Simulation summary

Crystal	Space group	Case	Functional	Remark	Surface energy [J/m²]
WC-type BRu (11-20) surface	-	-	r2SCAN	-	3.12
HfNi (001) surface	#62	NSP calculation	r2SCAN	-	2.09
WMo2Ni3Pd3	Ama2	(010) surface, no spin	r2SCAN	-	2.40
AcRh<sub>2</sub>Si<sub>2</sub> (011) surface	#14	-	r2SCAN	-	1.33
Cs2NaCaH5	I4mm	(101) surface	r²SCAN+rVV10	-	0.24
CsGe<sub>2</sub>PdRb (110) surface	#132	-	r²SCAN+rVV10	perhaps lowered by a distortion	0.15
ordered CuSiAsSe<sub>0.25</sub>S<sub>0.75</sub> (10-17) surface	#160	-	r2SCAN	perhaps lowered by a distortion	0.58
Ba<sub>4</sub>Cs<sub>2</sub>CuGe<sub>4</sub>Si<sub>25</sub>Zn<sub>4</sub> (011) surface	#1	-	r2SCAN	-	0.84
BLiO<sub>5</sub>Te (110) surface	#9	-	r2SCAN	-	0.55
CoGa<sub>6</sub>Na (210) surface	#123	NSP calculation	r2SCAN	-	0.87
K2Ti5O10	Cmcm	(001) surface	r2SCAN	-	0.39
AlBaCu (100) surface	#198	-	r2SCAN	-	0.81
Ga<sub>5</sub>N<sub>7</sub>TiZn (03-2) surface	#1	-	r2SCAN	may be polar	2.00
Cu<sub>4</sub>Na<sub>3</sub>O<sub>8</sub> (20-1) surface	#2	-	r2SCAN	-	0.24
AlNiPt<sub>2</sub> (101) surface	#123	-	r²SCAN+rVV10	-	2.40
Al<sub>2</sub>O<sub>5</sub>Ti (11-2) surface	#15	-	r2SCAN	-	1.22
Li2MgO2	P42/nmc	(101) surface	r2SCAN	-	1.02
La<sub>3</sub>Lu<sub>3</sub>MoSn<sub>2</sub> (10-10) surface	#189	-	r2SCAN	-	1.03
LiO<sub>2</sub>Y (0001) surface	#166	different surface termination	r2SCAN	may be polar	2.26
Co<sub>2</sub>Fe<sub>3</sub>Mn<sub>3</sub>Zr<sub>4</sub> (111) surface	#38	-	r2SCAN	-	2.26
InMo<sub>3</sub> (100) surface	#223	-	r2SCAN	-	2.25
FeB-type SiZr (211) surface	-	-	r2SCAN	-	1.81
Nb<sub>2</sub>O<sub>6</sub>Ta (110) surface	#136	-	r2SCAN	-	1.16
SrNiO2	R-3	(41-50) surface, no spin	r2SCAN	-	0.67
Ru2B	P-6m2	(20-23) surface	r2SCAN	-	3.04
Ba<sub>2</sub>InO<sub>5</sub>Tl (010) surface	#46	-	r2SCAN	-	0.84
Ca2MgTe3	Cmc21	(310) surface	r²SCAN+rVV10	-	0.59
Mg5InAl9Te20	P1	(111) surface	r²SCAN+rVV10	-	0.55
BeSi<sub>4</sub>Te (0001) surface	#156	-	r²SCAN+rVV10	may be polar	1.16
KLa<sub>2</sub>Te<sub>3</sub> (10-11) surface	#164	-	r²SCAN+rVV10	-	0.57
La<sub>2</sub>NO (001) surface	#123	-	r2SCAN	-	0.80
ordered AlSb<sub>0.5</sub>As<sub>0.5</sub> (11-26) surface	#160	-	r²SCAN+rVV10	-	0.92